With r²SCAN+rVV10, we obtain for the Cmcm CaAg(010)/R-3c AlF3(01-12) interface, coincidence cell 2 (remark: this method failed a lab check: work of separation) an interfacial work of separation of 0.795 J/m^2. Calculations on the F-43m GaSb(111)A/R-3m Ca2PI(0001) interface with r²SCAN+rVV10 yield an interfacial work of separation of 0.395 J/m^2, a closest atomic contact across the interface of 2.80 Å and an interfacial dipole energy of -0.171 eV. Calculations on the Fm-3m Au(111)/R-3m KLaO2(10-14) interface, coincidence cell 2 with r²SCAN+rVV10 (remark: this method failed a lab check: work of separation) yield an interfacial work of separation of 0.750 J/m^2. With r²SCAN+rVV10, we obtain for the P6_422 TaSi2(10-10)/Fm-3m NaCl(100) interface (remark: this method failed a lab check: work of separation) an interfacial work of separation of 0.808 J/m^2. With r²SCAN+rVV10, we obtain for the I-42d AgAlSe2(110)/Fd-3m Ge(111) interface an interfacial work of separation of 1.02 J/m^2, a closest atomic contact across the interface of 2.47 Å and an interfacial dipole energy of 0.0667 eV. With r²SCAN+rVV10, we obtain for the Fd-3m SrPd2(111)/Fm-3m Cu(111) interface, coincidence cell 2 an interfacial work of separation of 2.19 J/m^2, a closest atomic contact across the interface of 2.45 Å and a V_CPD of -1.99 eV. Calculations on the P6_3/mmc WB2(0001)/P6_3/mmc Ru(10-11) interface, coincidence cell 3 with r²SCAN+rVV10 yield an interfacial work of separation of 6.36 J/m^2, a closest atomic contact across the interface of 2.44 Å and a V_CPD of -0.110 eV. Calculations on Pmmn Cu3Sn(100) on Pnma Co2Si(001) with r²SCAN+rVV10 yield an interfacial work of separation of 3.05 J/m^2, a closest atomic contact across the interface of 2.38 Å and a V_CPD of -0.0267 eV.